1. loss of one Cl atom from adsorbed BCl2 to the Ru(0001) surface, leaving BCl* and Cl*: harmonic transition-state theory on rev-vdW-DF2 (remark: this method missed its lab check on barriers) base-10 logarithm of the forward reaction rate constant in s⁻¹ at 200 °C 12.1, base-10 logarithm of the forward reaction rate constant in s⁻¹ at 300 °C 12.2, base-10 logarithm of the forward reaction rate constant in s⁻¹ at 400 °C 12.2, base-10 logarithm of the per-site reverse rate constant in s⁻¹ at 300 °C and unit coverages 2.8